compound, system, method, remark, result
single C atom adsorbed on the bcc Mo(110) surface in each periodic cell, 112 Å² surface cell, r2SCAN, -, average Mo–C bond length between deposited atoms and the substrate 2.18 Å
bcc Mo(100) with a thin SiC capping layer made by melt-quenching, "layer of 44 atoms per nm², mean of 2 samples, 159 Å² surface cell", r2SCAN, a learned potential made the layer; the bare face reconstructs in this cell, average Mo–C bond length between deposited atoms and the substrate 2.24 Å; average Mo–Si bond length between deposited atoms and the substrate 2.69 Å